{"formula": "Ta4PBr", "sg": "P4mm, #99", "xc": "MACE-MPA-0 (machine-learned potential)", "single-crystal elastic constant C44 [GPa]": 17.65, "Poisson's ratio (Voigt–Reuss–Hill average)": 0.260, "longitudinal wave speed cL in a polycrystal [km/s]": 2.978, "transverse elastic wave velocity in the polycrystal [km/s]": 1.696, "elastic Debye temperature θD [K]": 207.6}
{"formula": "spinel MgIn2S4", "xc": "HSE06", "computed minimum vertical band gap [eV]": 2.793}
{"formula": "ordered ZnS0.25Se0.75", "sg": "R3m, #160", "xc": "PBEsol", "cell parameter a [Å]": 3.934, "unit-cell parameter c [Å]": 38.57, "mass density [g cm⁻³]": 5.111, "mean nearest-neighbour (NN) spacing [Å]": 2.391}
{"formula": "zinc-blende GaP", "sg": "F-43m", "xc": "LDA", "computed minimum vertical band gap [eV]": 1.752, "experimental value": "smallest direct gap 2.8 eV (zincblende, Γ15v to Γ1c)"}
{"formula": "Ga2Al3As3Sb2", "sg": "R3m, #160", "case": "ε_biax = +1% in the (11-20) plane", "xc": "SevenNet-l3i5 (machine-learned potential)", "strain energy [meV per atom]": 1.610, "mean in-plane stress (negative in compression) [GPa]": 0.976}
{"formula": "IrCuAl6", "sg": "P-6m2, #187", "xc": "PBE", "formation energy from the elements [eV/atom]": -0.29}
{"formula": "anatase TiO2", "sg": "I41/amd", "case": "+1% uniaxial strain along [110]", "xc": "GW (G0W0 from PBEsol)", "computed minimum vertical band gap [eV]": 3.916, "experimental value": "unstrained TiO2 (anatase, I41/amd): smallest direct gap 3.5 eV"}
{"formula": "TaMoCo6", "sg": "P4/mmm, #123", "xc": "PBEsol", "formation energy from the elements [eV/atom]": -0.17}
{"formula": "Ta2VMn", "sg": "P2/m, #10", "case": "ε_biax = +2% in the (001) plane", "xc": "MACE-MPA-0 (machine-learned potential)", "strain energy [meV per atom]": 11.31, "mean in-plane stress (negative in compression) [GPa]": 5.735}
{"formula": "ordered W0.5Mo0.5O3", "sg": "Imma, #74", "case": "applied [010]–[001] shear of +3.6%", "xc": "PBEsol", "strain energy [meV per atom]": 2.970, "shearing stress [GPa]": 1.942}
{"formula": "SnPbO3", "sg": "Amm2", "case": "-3.6% biaxial strain in the (001) plane, other dimensions held", "xc": "LDA", "average electron effective mass [m_e]": 0.31}
{"formula": "ordered Ge0.75Sn0.25O2", "sg": "P2/m, #10", "xc": "HSE06", "computed band gap [eV]": 3.12}